Simulation summary

| Crystal | Space group | Case | Theory | Remark | Result |
|---|---|---|---|---|---|
| intermediate in the aqueous cleavage of the Ge-H bond of Ge(SiH3)3-H (a cluster model of SiGe) by NH2O⁻ | - | 3 further explicit waters, etchant at 1 mol/L, associative path; at this point: adduct | B3LYP-D4/C-PCM | - | interatomic distance r(Ge-H) for the bond to the departing group 1.681 angstrom; germanium–oxygen distance in the new bond 2.240 angstrom; bond angle between the newly attached and departing groups 177 deg |
| 3C-silicon carbide | - | hydrogen–hydrogen complex (H$_\text{i}$–H$_\text{i}$), 3C polytype, charge 0, Cs symmetry, local vibrational mode: the 2nd highest of 5, mainly a stretch of Si-H | HSE06 at r2SCAN's lattice | - | harmonic frequency 2278 cm⁻¹ |
| a-InGaZnO (In:Ga:Zn = 5:1:6) | - | Zn atom (bonded to 4 O at 1.89 to 2.07 Å), undefected host, quenched structure no. 7 | LAK on r2SCAN geometries | such values missed their lab check; a learned potential made the glass | zinc-67 quadrupolar coupling C_Q -17.9 MHz |
| zinc sulfide | F$\bar{4}$3m | copper on the zinc site at the undissociated screw dislocation, Burgers vector 1/2⟨110⟩, line along ⟨110⟩, core structure: shuffle set, in the middle of a six-membered ring, one defect per 15.2 Å of line | HSE06 on r2SCAN geometries | the same calculation in r2SCAN missed its lab check in Si | defect–dislocation binding energy for q = -1, positive for attraction 0.20 eV; defect–dislocation binding energy for q = 0, positive for attraction 0.53 eV |
| alpha-cristobalite SiO$_2$ (101) surface carrying 4.9 × 10¹⁴ single silanols/cm² | - | band of the Si-O stretch of O bonded to Hf and Si (mixed with the Hf-O stretch of O bonded to Hf and Si; one mode per cell) at the reacting site before the step Hf-O-H* + Hf(NMe2)4 → Hf-O-Hf(NMe2)3* + HNMe2 (earlier: HfCl4 binds at O-H and loses Cl as HCl, then H2O replaces the grafted group's Cl with OH, releasing HCl (three times)), supercell cross-section 1.6 nm² | r2SCAN+rVV10 | - | mean bond length ⟨r⟩ of the stretching bonds 1.608 angstrom; Cartesian IFC between the bonded atoms in the bond direction 26.6 eV/Å²; proportion of the band due to the named motion 51 % |
| freestanding (111)-oriented Hf$_{0.5}$Zr$_{0.5}$O$_2$ thin film 5 cation layers thick, cut from the ferroelectric orthorhombic Pca2_1 phase | - | polar axis c, Hf and Zr in alternate planes, with 1 × (O replaced by N on the positive face and H⁺ added on the negative face) per 45 Å² cell | r2SCAN+rVV10 | not checked against measurements | shear surface stress along the 7.14 Å cell edge (absolute value) 0.29 N/m |
| ZrO$_2$, polar orthorhombic phase (Pca21) | - | on a (011) polar-phase template at -1% epitaxial strain, each phase in its own minimum-energy orientation | r2SCAN+rVV10 | - | average Bader charge of Zr 2.69 e; average Bader charge of O -1.34 e |
| a-In-Ga-O (cation ratio In:Ga = 1:1) | - | O atom (bonded to 1 In and 2 Ga at 1.85 to 2.19 Å), undefected host, quenched structure no. 8 | r2SCAN with semicore states | such values missed their lab check; a learned potential made the glass | ¹⁷O C_Q 2.96 MHz |